Calculated properties

crystal, symmetry, system, functional, remark, result
Co2P2Sr, I4/mmm, "point defect Sb_P, 25% Sb", rSCAN, -, density of states within about 0.4 eV of the Fermi energy 0.561 states/eV per atom; DOS spin polarization near E_F 24.42 %; total magnetic moment per cell 2.137 μ_B; maximum atom-resolved spin moment 0.558 μ_B
(010)-oriented Al2BaSi2 surface, Pnma, 4.3 Å film, GGA-PBE, -, surface energy σ 0.77 J/m2
(110)-oriented MoNi4 surface, I4/m, 4.1 Å film, WC, -, density of states within about 0.2 eV of the Fermi energy 1.428 states/eV per atom
P-Cu2S4W, -, "freestanding sheet, 1 layer", r2SCAN+D3(BJ), -, conduction band minimum below the vacuum level 4.08 eV
(010)-oriented ordered Sn0.5Ge0.5N surface, Ima2, 3.9 Å film, GGA-PBE, -, conduction band minimum below the vacuum level 3.93 eV
AlCu2InO4, C2/m, "point defect v_O^× (next to 2 Al, 1 Cu and 1 In), under -0.5% of biaxial strain in the (001) plane (on the ordered crystal's own axes), 32-atom cell, from the pure elements", GGA-PBE, doubtful: it includes the strain energy of another functional's geometry, formation energy 3.48 eV
MoSi6W2, C222, "point defect Nb_Mo, 1 in 4", GGA-PBE, doubtful: it includes the strain energy of another functional's geometry, ΔE_sub -0.37 eV
BiSb5Te9, Cm, "sheet, 2 layers", PBE+D4, -, conduction band minimum below the vacuum level 4.36 eV